Calculated properties

a-InGaZnO$_{4}$ (cooling rate 270 K/ps), O atom (bonded to 1 In and 2 Ga; to 2 In and 2 Ga without the defect; 3.65 Å from the defect) at interstitial H (charge +1; as a hydroxyl; nearest metals Zn at 2.4 Å, In at 2.6 Å, Ga at 2.6 Å, In at 2.8 Å and In at 2.9 Å) | LAK on r2SCAN geometries (remark: such values missed their lab check; a learned potential made the glass) | quadrupole coupling C_Q of ¹⁷O 3.44 MHz